First-principles data

r2SCAN+rVV10 run on SiO₂(101) (α-cristobalite, single SiOH: 4.9 nm⁻²), surface O atom (bonded to Si, and to Si of the adsorbate; level with the adsorbate-free surface's top heavy atom) beside the adsorbed product of the step O-SiH2I* + O3 → O-SiHI(OOOH)* (earlier: SiH2I2 binds at O-H and loses I as HI), at a coverage of 0.61/nm² (remark: the product may have lower forms) finished: length of the O–Si bond = 1.62 angstrom, O–Si(ads) bond length = 1.61 angstrom